crystal, symmetry, theory, result
Ag7SnSe6, R3, r2SCAN, average Bader volume of Ag 19.2 Å3; average Bader volume of Sn 17.4 Å3; average Bader volume of Se 27.3 Å3
monoclinic K2GeO2S, C2/m, r2SCAN, average Bader volume of K 21.3 Å3; average Bader volume of Ge 10.1 Å3; average Bader volume of O 19.5 Å3; average Bader volume of S 37.3 Å3
rhombohedral Ba2IrCuGa6, R-3m, r2SCAN, average Bader volume of Ba 27.7 Å3; average Bader volume of Ir 25.1 Å3; average Bader volume of Cu 18.8 Å3; average Bader volume of Ga 20.2 Å3
CaCo4P2, P42/mnm, r2SCAN, average Bader volume of Ca 11.3 Å3; average Bader volume of Co 11.3 Å3; average Bader volume of P 16.1 Å3
RbSbS6, P21/c, r2SCAN+rVV10, average Bader volume of Rb 29.5 Å3; average Bader volume of Sb 25.0 Å3; average Bader volume of S 27.5 Å3
tetragonal SrMg30TiO32, P4/mmm, r2SCAN+U, average Bader volume of Sr 13.1 Å3; average Bader volume of Mg 4.5 Å3; average Bader volume of Ti 9.6 Å3; average Bader volume of O 14.3 Å3
orthorhombic Mg2Au3Al5, Cmc21, r2SCAN, average Bader volume of Mg 6.3 Å3; average Bader volume of Au 37.0 Å3; average Bader volume of Al 11.0 Å3
monoclinic Y2AgAu6, C2/m, r2SCAN, average Bader volume of Y 13.9 Å3; average Bader volume of Ag 17.9 Å3; average Bader volume of Au 22.4 Å3
trigonal AcSc(PO4)2, P-3m1, r2SCAN, average Bader volume of Sc 8.4 Å3; average Bader volume of Ac 21.3 Å3; average Bader volume of P 2.7 Å3; average Bader volume of O 16.0 Å3
orthorhombic BaAg5Se4, Immm, r2SCAN+rVV10, average Bader volume of Ag 21.8 Å3; average Bader volume of Ba 24.9 Å3; average Bader volume of Se 27.1 Å3
monoclinic Ra2GeTe2Se2, P21/m, r2SCAN+rVV10, average Bader volume of Ra 32.2 Å3; average Bader volume of Ge 17.1 Å3; average Bader volume of Te 49.2 Å3; average Bader volume of Se 35.1 Å3
trigonal lithium hexafluoromanganate(IV), P-3m1, r2SCAN+U, average Bader volume of Li 2.9 Å3; average Bader volume of Mn 6.2 Å3; average Bader volume of F 13.1 Å3
monoclinic YAg2Sn3Se6, C2/m, r2SCAN+rVV10, average Bader volume of Ag 20.0 Å3; average Bader volume of Y 15.3 Å3; average Bader volume of Sn 22.0 Å3; average Bader volume of Se 29.0 Å3
tetragonal La4SnSb2, I-42d, r2SCAN+rVV10, average Bader volume of La 25.8 Å3; average Bader volume of Sn 42.2 Å3; average Bader volume of Sb 41.8 Å3
BaAu6Sn2, P4/mmm, r2SCAN, average Bader volume of Ba 27.3 Å3; average Bader volume of Au 21.7 Å3; average Bader volume of Sn 23.6 Å3
triclinic PdSeBr2, P-1, r2SCAN+rVV10, average Bader volume of Pd 17.8 Å3; average Bader volume of Se 21.8 Å3; average Bader volume of Br 31.0 Å3
RbFe2F6, Pnma, r2SCAN+U, average Bader volume of Rb 27.4 Å3; average Bader volume of Fe 8.5 Å3; average Bader volume of F 14.6 Å3
Fe6NiRh, Cmmm, r2SCAN, average Bader volume of Fe 11.4 Å3; average Bader volume of Ni 12.5 Å3; average Bader volume of Rh 16.4 Å3
monoclinic Cs3RbTl2Br6, C2/m, r2SCAN+rVV10, average Bader volume of Cs 40.2 Å3; average Bader volume of Rb 29.4 Å3; average Bader volume of Tl 34.6 Å3; average Bader volume of Br 45.3 Å3
Ba3SmInS6, R-3c, r2SCAN+rVV10, average Bader volume of Ba 26.4 Å3; average Bader volume of Sm 18.7 Å3; average Bader volume of In 14.6 Å3; average Bader volume of S 30.4 Å3
cubic Hf6Pt7Al16, Fm-3m, r2SCAN, average Bader volume of Hf 16.2 Å3; average Bader volume of Pt 35.0 Å3; average Bader volume of Al 7.7 Å3
trigonal Hf8C3N3S2, P-3m1, r2SCAN, average Bader volume of Hf 11.8 Å3; average Bader volume of C 13.8 Å3; average Bader volume of N 12.4 Å3; average Bader volume of S 19.9 Å3
monoclinic Lu5Tc2O12, C2/m, r2SCAN, average Bader volume of Lu 11.9 Å3; average Bader volume of Tc 9.6 Å3; average Bader volume of O 13.1 Å3
monoclinic CuClF4, P2/c, r2SCAN+rVV10, average Bader volume of Cu 7.3 Å3; average Bader volume of Cl 23.8 Å3; average Bader volume of F 13.8 Å3